Calculated properties

tetragonal Ca<sub>2</sub>RhPd<sub>3</sub>Ge<sub>4</sub> [No. 115] by DFT-HSE06 → bulk modulus 106 GPa
tetragonal PdPb<sub>2</sub> [No. 140] by DFT-PBEsol → bulk modulus 80 GPa
hexagonal Sr<sub>2</sub>Mg<sub>6</sub>Zn<sub>3</sub> [No. 189] by MACE-MPA-0 (machine-learned potential) → bulk modulus 29 GPa
monoclinic ScIr<sub>2</sub>Co [No. 12] by DFT-r2SCAN → bulk modulus 197 GPa